## CaNi3Sr(11-20) surface (#156), 8.0 Å thick film
PET-OMat-S (machine-learned potential) results
specific surface energy: 0.85 J/m2

## Cu2Hf(110) surface (#139), 6.9 Å thick film
PBEsol results
specific surface energy: 1.72 J/m2